Simulation summary

compound	symmetry	case	functional	remark	result
LiUFe4P4	Cmmm	-	r²SCAN+rVV10	-	electronic density of states near the Fermi level (within about 0.4 eV) 0.662 states/eV per atom
tetragonal Sr₃Nb₂O₇	I4/mmm	-	HSE	-	electronic density of states near the Fermi level (within about 0.4 eV) 0.193 states/eV per atom
trigonal Nb₂Mo₂CN₃	P3m1	vanadium-on-niobium substitution (site 2 of 2), 12.5% V	r²SCAN	-	electronic density of states near the Fermi level (within about 0.4 eV) 0.420 states/eV per atom
TiCo15Al16	Fm-3m	-	r²SCAN	doubtful	electronic density of states near the Fermi level (within about 0.4 eV) 0.392 states/eV per atom; spin polarization near EF 43.62 %; highest spin moment of any atom 0.820 μ_B